Within HSE, polar orthorhombic (Pca21) Hf0.5Zr0.5O2 with Ce on 6.25% of the cation sites (stress-free, one quasi-random Hf15Zr15Ce2O64 cell, single domain, axis 1 the long one and 3 along the polarization as counted from fluorite) (remark: not checked against measurements) is found to have an e33 piezoelectric coefficient of -1.40 C m⁻², an e31 piezoelectric coefficient of -1.91 C m⁻², an e32 piezoelectric coefficient of -1.62 C m⁻², an e15 piezoelectric coefficient of -0.29 C m⁻² and an e24 piezoelectric coefficient of 0.59 C m⁻².
Within r2SCAN+rVV10, Hf0.5Zr0.5O2:Ca (Pca2₁, 3.12% cation-site substitution, 1.56% of O sites vacant for charge balance) (biaxially strained (+1%) (001) film, one Zr16Hf15CaO63 special quasi-random supercell, monodomain state, direction 1 the long axis and direction 3 the polar axis, with P measured from fluorite) (remark: not checked against measurements) is found to have an e33 piezoelectric coefficient of -1.67 C m⁻², an e31 piezoelectric coefficient of -1.86 C m⁻², an e32 piezoelectric coefficient of -1.70 C m⁻², an e15 piezoelectric coefficient of -0.33 C m⁻² and an e24 piezoelectric coefficient of 0.57 C m⁻².